Calculations on monoclinic Na4CuO3 [Cm, monoclinic] (start: HSE06) with spin-polarised G₀W₀@HSE06 yield an onset of empty d states above EC in HSE06-based G0W0 of 0.08 eV.
With HSE06, we obtain for Mg2V3S5 [C2/m] a calculated band gap Eg of 3.14 eV.
With r2SCAN+U, we obtain for cubic AlV3O6 [Ia-3, cubic] a largest site-resolved magnetic moment of 1.52 Bohr magnetons, a Js of 0.00 T and a magnetic energy difference ΔE = E_other − EFM (lowest-energy other order) of -18 meV per magnetic atom.
Calculations on monoclinic AgFe4F14 [P21/m, monoclinic] with r2SCAN+U yield a crystallographic density Dx of 3.46 g/cm3 and an E_compound − E_competing phases of 33 meV atom⁻¹.
With r²SCAN, we obtain for tetragonal Cu4IrO4 [I4/mmm, tetragonal] an E_form of -0.41 eV atom⁻¹.
Calculations on monoclinic Na2Mn2S3 [C2/c, monoclinic] with HSE06 yield a calculated band gap Eg of 3.45 eV.
Calculations on low-temperature orthorhombic lanthanum cuprate with HSE06 yield a calculated Eg^dir of 3.48 eV.
With r²SCAN, we obtain for rhombohedral NaMoO2 [R-3m, rhombohedral] a largest site-resolved magnetic moment of 0.75 Bohr magnetons, a Js of 0.00 T, a magnitude of the spin polarization at the Fermi level of 0.00 % and a magnetic energy difference ΔE = E_other − EFM (lowest-energy other order) of -29 meV per magnetic atom.
Calculations on K2TbNb5O15 [P4/mbm] with HSE06 (remark: 4f moments left out) yield a net magnetization of 0.00 μB/atom.
With r2SCAN+rVV10, we obtain for triclinic AuWSe3 [P-1, triclinic] a volume per atom of 22.8 A^3/atom.
Calculations on an orthorhombic La4SbO4I(021) slab [Cmmm, orthorhombic] with r2SCAN+D4 yield a surface energy per unit area of 0.92 J m-2.
Calculations on Sr4SnO5 [P4/nmm] with r²SCAN yield a crystallographic density Dx of 5.16 g/cm3, an E_compound − E_competing phases of 75 meV atom⁻¹ and an E_coh per atom of 5.10 eV atom⁻¹.